Q: What does r²SCAN+D3(BJ) give for V_{Se} (q = 0) (site 2 of 5) in trigonal Pt2 S1 Se5 Sn1 (P3m1) (36-site supercell)?
A: The mean outward shift of the defect site's first shell of neighbours is 0.042 Å and the largest shift of a host atom is 0.060 Å.

Task: estimate the BLYP result for V_{Sc} (q = 0) in tetragonal Ge2 La2 N1 Sc2 (I4/mmm) (35 atoms per supercell, pure elements as reference) (remark: doubtful: it includes the strain energy of another functional's geometry).
Answer: formation energy 2.11 eV

Q: What does GGA-PBEsol give for a (001)-oriented slab of Ag5 Sc6 Sn1 (thickness ≈ 7 Å, indexed as {110} in the underlying cubic cell, Cu substituted for the outermost Ag) (remark: doubtful)?
A: The density of states within about 0.2 eV of the Fermi level is 1.249 states/eV per atom.

Task: estimate the HSE06 hybrid DFT result for rhombohedral Co1 La2 O12 Sr2 Te2 (R-3) (remark: doubtful: two programs disagree under PBEsol).
Answer: magnetic moment 0.16 μB per atom

Q: What does HSEsol give for O_{i} (q = 0) in tetragonal Ta8 Zn1 (I4/mmm) (27-site supercell)?
A: The density of states within about 0.4 eV of the Fermi level is 0.665 states/eV per atom.

Task: estimate the AM05 result for W_{In} in cubic In1 Te1 (Fm-3m) (site fraction 1/16) (remark: doubtful: it includes the strain energy of another functional's geometry).
Answer: substitution energy 2.37 eV

Task: estimate the vdW-DF3-opt2 result for tetragonal Pt5 Zn4 Zr1 (P4/mmm) (remark: doubtful: it includes the strain energy of another functional's geometry).
Answer: formation energy -0.64 eV per atom

Q: What does r2SCAN meta-GGA give for Cd_{Al} (next to 6 Al and 8 Ni) in tetragonal Al4 Cu1 Ni2 Pt1 (P4mm) (site fraction 1/16)?
A: The lattice constant a is 2.977 Å, the lattice constant c is 11.64 Å, the mean distance from the doped site to its 14 nearest neighbours is 2.752 Å and the change in volume per atom is 1.566 %.

Task: estimate the MACE-MPA-0 (machine-learned potential) result for tetragonal Ba1 Bi2 (I41/amd).
Answer: shear modulus (Hill average) 4.91 GPa, Young's modulus (Hill average) 14.05 GPa, elastic constant C11 42.67 GPa, elastic constant C12 26.74 GPa, elastic constant C13 31.83 GPa and elastic constant C33 37.04 GPa

Task: estimate the DFT-LDA result for V_{Mg} (q = 0) in tetragonal Ge2 La2 Mg1 (P4/mbm) (30 atoms per supercell, pure elements as reference) (remark: doubtful: it includes the strain energy of another functional's geometry).
Answer: formation energy 1.88 eV

Q: What does GGA-PBEsol give for monoclinic Li1 Rh4 Sn7 (C2/m) (near configuration) (remark: doubtful)?
A: The interaction energy of the pair (negative for attraction) is 0.182 eV.

Task: estimate the HSE06 hybrid DFT result for tetragonal Bi1 O8 V2 Y1 (I-4m2).
Answer: bulk modulus 130 GPa

Q: What does GGA-PBEsol give for TiIrCuAl (F-43m)?
A: The volume is 13.8 Å³ per atom.

Task: estimate the r2SCAN meta-GGA result for a neutral S vacancy (site 1 of 2) in Y8GeP3S4 (R-3m) (32-atom cell, from the pure elements).
Answer: formation energy 4.98 eV

Task: estimate the GGA-PBEsol result for Te_{Cd} in B1 CdO (site fraction 1/16).
Answer: substitution energy 1.77 eV

Task: estimate the HLE17 result for tetragonal P1 Sb2 Y3 (100) (I4/mmm) (t_film = 4.2 Å).
Answer: ionization energy 5.04 eV